Computed values

| Formula | Symmetry | System | Method | Bader charge of the Ca atom (defect charge +1) [e] | Bader charge of the Ca atom (defect charge -1) [e] |
|---|---|---|---|---|---|
| α-Ga$_2$O$_3$ | R$\bar{3}$c | calcium atom occupying a gallium lattice site (CaGa) | DFT (r2SCAN) | 1.55 | 1.54 |